Simulation summary

With PET-OMAD-S (machine-learned potential), we obtain for trigonal ScAl5N6 (scandium aluminum nitride) (#156) a stiffness matrix element C44 of 74.21 GPa, a Poisson's ratio (Voigt–Reuss–Hill average) of 0.289, a longitudinal sound velocity vl (polycrystalline) of 9.550 km/s, a vt (polycrystal) of 5.200 km/s and a Debye temperature ΘD from the average sound velocity of 775.3 K.
With r2SCAN+rVV10, we obtain for TiNb2Si2 (P4/mbm) a volume of 15.5 Å³/atom.
With PET-OMAD-S (machine-learned potential), we obtain for Pt3In4 (Cmmm) a K0 of 121 GPa.
Calculations on Li2PdIn (F-43m) with HSE06 yield a calculated energy gap of 0.00 eV.